Simulation summary

TeS3 (Im-3m), I substituting for Te, 1 in 8 by AM05 (remark: doubtful: it includes the strain energy of another functional's geometry) => substitution energy 0.71 eV
In4Te3 (R-3m), point defect Pb_In (next to 6 Te), 1 out of 16 by r2SCAN+rVV10 => substitution energy -0.14 eV